CaY2ZrP4 (#10), neutral Y vacancy defect (Vac_Y) (site 2 of 2), 32-atom supercell / GGA-PBEsol / density of states within about 0.4 eV of the Fermi energy: 0.388 states/eV per atom